Compound & Case & Theory & Remark & ¹¹⁵In nuclear quadrupole coupling constant (C_Q) [MHz] \\
\hline
a-InGaZnO$_{4}$ (low density, 4.75 g/cc) & In atom (bonded to 4 O; 3.83 Å from the defect) at an O vacancy holding one H (charge +1; as H on metal; the missing O was bonded to 3 In; nearest metals In at 2.0 Å, In at 2.2 Å, In at 2.3 Å, Ga at 3.2 Å and Zn at 3.6 Å) & LAK on r2SCAN geometries & such values missed their lab check, which had only other elements; a learned potential made the glass & -115 \\